DFT results

compound  system  theory  remark  Hirshfeld charge on the W atom [e]  least positive Hirshfeld charge on one Cl atom [e]  most positive Hirshfeld charge on one Cl atom [e]  Hirshfeld charge on the diethylamido ligand [e]  Hirshfeld spin population on the W atom  lowest Hirshfeld spin population on one Cl atom
gaseous WCl5(NEt2)⁺  doublet, cation of: pentachloro(diethylamido)tungsten  ωB97X-D3(BJ)  the ion is at best metastable  0.62  -0.01  0.05  0.37  -0.01  -0.01